Q: What does BEEF-vdW give for Bi2AlLa (space group P6/mmm, No. 191) (remark: doubtful)?
A: The electronic density of states near the Fermi level (within about 0.4 eV) is 0.306 states/eV per atom.